Simulation summary

[PBE] Ge3Si3N8 (space group P-6), -1% biaxial strain in the (0001) plane: total energy per atom referenced to zero strain = 3.231 meV per atom, average in-plane normal stress (+ tensile, − compressive) = -4.497 GPa
[MACE-MPA-0 (machine-learned potential)] monoclinic bismuth gold copper sulfide (Bi2AuCuS4) (space group Pm), +1.5% equibiaxial strain in (001): total energy per atom referenced to zero strain = 2.206 meV per atom, average in-plane normal stress (+ tensile, − compressive) = 0.974 GPa
[GFN1-xTB (tight binding)] orthorhombic ordered Sn0.5Ge0.5 (space group Pmma), under uniaxial strain of -0.8% in the [100] direction: total energy per atom referenced to zero strain = 0.100 meV per atom, uniaxial stress (tension positive) = -0.377 GPa
[PBE+D3(BJ)] SrH4O3 (space group Pmc21), +1.6% biaxial strain in the (100) plane: total energy per atom referenced to zero strain = 0.779 meV per atom, average in-plane normal stress (+ tensile, − compressive) = 1.236 GPa
[PET-MAD-S 1.6 (machine-learned potential)] AlSb (space group F-43m), -1.5% biaxial strain in the (110) plane: total energy per atom referenced to zero strain = 4.231 meV per atom, average in-plane normal stress (+ tensile, − compressive) = -1.560 GPa
[PBE] rhombohedral ordered RuGe0.75Si0.25 (space group R3), +1% equibiaxial strain in (11-20): total energy per atom referenced to zero strain = 2.698 meV per atom, average in-plane normal stress (+ tensile, − compressive) = 3.346 GPa
[GFN1-xTB (tight binding)] monoclinic ordered In0.4Ga0.4Al0.2P (space group Cm), -1% equibiaxial strain in (010): total energy per atom referenced to zero strain = 1.998 meV per atom, average in-plane normal stress (+ tensile, − compressive) = -1.377 GPa
[GFN1-xTB (tight binding)] tetragonal silver mercury iodide (Ag2HgI4) (space group I-4), +1.2% equibiaxial strain in (001): total energy per atom referenced to zero strain = 0.757 meV per atom, average in-plane normal stress (+ tensile, − compressive) = 0.263 GPa
[MACE-MPA-0 (machine-learned potential)] tetragonal intermetallic TaRuCo2 (space group P4/mmm), under +5.4% shear between [110] and [001]: total energy per atom referenced to zero strain = 18.11 meV per atom, stress in shear = 8.145 GPa
[PET-OMat-S (machine-learned potential)] orthorhombic intermetallic PdNiSn2 (space group Pmc21), +3% strain along [010], no Poisson relaxation: total energy per atom referenced to zero strain = 4.944 meV per atom, uniaxial stress (tension positive) = 2.682 GPa
[GFN1-xTB (tight binding)] SnSi7 (space group Pm), +1% biaxial strain in the (001) plane, other dimensions held: total energy per atom referenced to zero strain = 2.649 meV per atom, average in-plane normal stress (+ tensile, − compressive) = 1.813 GPa
[SevenNet-l3i5 (machine-learned potential)] hexagonal lutetium gallium oxide (LuGaO3) (space group P63/mmc), under +1.5% shear between [0001] and [11-20]: total energy per atom referenced to zero strain = 0.898 meV per atom, stress in shear = 1.582 GPa
[PET-OMAD-S (machine-learned potential)] rhombohedral ordered SnS0.2Se0.8 (space group R-3m), +0.5% equibiaxial strain in (0001): total energy per atom referenced to zero strain = 0.209 meV per atom, average in-plane normal stress (+ tensile, − compressive) = 0.263 GPa
[GFN1-xTB (tight binding)] Ga3AlAs4 (space group Pm), -1% biaxial strain in the (001) plane: total energy per atom referenced to zero strain = 1.944 meV per atom, average in-plane normal stress (+ tensile, − compressive) = -1.368 GPa
[MEAM (force field)] hcp Rh, under uniaxial strain of +1% in the [0001] direction: total energy per atom referenced to zero strain = 2.059 meV per atom, uniaxial stress (tension positive) = 4.729 GPa
[PBEsol] defect chalcopyrite CdAl2Se4, +1.6% equibiaxial strain in (001): total energy per atom referenced to zero strain = 1.463 meV per atom, average in-plane normal stress (+ tensile, − compressive) = 0.610 GPa